Calculated properties

Within mBEEF, a neutral H vacancy in hexagonal LaH3O3 (space group P63/m) (28-atom cell, from the pure elements) (remark: doubtful: it includes the strain energy of another functional's geometry) is found to have a formation energy of 2.6 eV.